DFT results

We ran transition-state theory on r2SCAN+rVV10 on one Ne atom in amorphous-phase HfAl$_2$O$_5$ (at one cell's bottleneck, in a ring of 3 Al, 1 Hf and 4 O atoms, centred 2.01 Å from the nearest atom of the undisturbed glass, closest contact Ne to O 2.18 Å) (remark: not checked against measurements; a learned potential made the glass; bonds of the glass change; uncertain by an order of magnitude or more; a real film may be far more permeable) and found that its log10 of that cell's dilute-gas permeability in mol/(m s Pa) at 25 °C is -54.3, its log10 of that cell's dilute-gas permeability in mol/(m s Pa) at 200 °C is -39.5 and its log10 of that cell's dilute-gas permeability in mol/(m s Pa) at 400 °C is -32.0.